DFT results

1. TiV$_2$Ru (#216), under 9 GPa: HISS density of states within about 0.2 eV of the Fermi level 0.915 states/eV per atom, mean Fermi velocity 4.536 10⁵ m/s
2. Be2Cd2SeTe3 (Fmm2): PBEsol static dielectric constant 10.7
3. BaSrPtCl (#11): MACE-MPA-0 (machine-learned potential) formation energy -1.41 eV per atom
4. Ba$_2$PoTe (#123): PBEsol0 volume 43.1 Å³ per atom
5. Nb6ReAl (Pm-3): PBEsol calculated band gap 0.00 eV
6. Sr (Im-3m): BLYP density of states within about 0.2 eV of the Fermi level 0.832 states/eV per atom, mean Fermi velocity 3.244 10⁵ m/s
7. ScBrI$_2$ (#12), under 6 GPa: TASK calculated smallest direct gap 1.753 eV
8. BaAg2SiS3Se (Cm): r2SCAN volume 23.9 Å³ per atom
9. MgSc2O (R-3m): MS2 formation energy -1.55 eV per atom
10. KCd2InSe4 (I-42m): MACE-MPA-0 (machine-learned potential) (remark: without LO-TO splitting) highest zone-center phonon frequency 195 cm⁻¹
11. Pt$_2$Cu$_3$Al$_3$ (#189): SevenNet-l3i5 (machine-learned potential) (remark: without LO-TO splitting) highest zone-center phonon frequency 349 cm⁻¹
12. BeCd3S4 (P-43m): PBEsol formation energy -0.70 eV per atom
13. SiS (#36), under biaxial strain of +1% in the (010) plane: LDA volume 20.9 Å³ per atom
14. Rb$_2$NaP (#194): HSE06 calculated band gap 0.83 eV
15. Sn$_3$PbSe$_2$Te$_2$ (#42): PBEsol calculated band gap 0.00 eV
16. IrRhPt$_{10}$ (#139), under biaxial strain of -1.5% in the (001) plane: PBEsol (remark: without LO-TO splitting) highest zone-center phonon frequency 214 cm⁻¹
17. CuCo$_3$Pt$_2$ (#10): PBEsol (remark: without LO-TO splitting) highest zone-center phonon frequency 272 cm⁻¹
18. HgCd4STe4 (R3m), on the lattice of HgZn4STe4: HSEsol calculated smallest direct gap 0.711 eV
19. MgAgInAl (#8): PBEsol resistivity at 300 K 8.4 μΩ cm
20. La$_2$C (#164): r2SCAN-L formation energy -0.26 eV per atom
21. TiTaIr$_2$ (#6): r2SCAN mean distance from the Ti site to its 9 nearest neighbours 2.739 Å
22. Y$_2$LaInO (#123): PBEsol bulk modulus 82 GPa
23. Ti$_3$MoCuNi (#139): r2SCAN+rVV10 calculated band gap 0.00 eV
24. W$_2$Cr$_3$Fe (#38): PBEsol formation energy 0.14 eV per atom